First-principles data

crystal & symmetry & case & theory & remark & result \\
\hline
GeSiO4 & Cmmm & (010) surface, 6.2 Å film & PBE & - & ionization energy 7.96 eV \\
trirutile magnesium tantalate(0 0 1) slab & - & film thickness 18.5 Å & PBE & - & ionization energy 7.48 eV \\
Li$_{2}$RhPtGa$_{4}$(10$\bar{1}$0) slab & R$\bar{3}$m & film thickness 6.3 Å & PBE & - & surface energy γ 1.01 J/m2 \\
YSc$_{2}$F$_{9}$ & P$\bar{3}$m1 & - & LDA & doubtful: it includes the strain energy of another functional's geometry & formation energy per atom -4.20 eV atom⁻¹ \\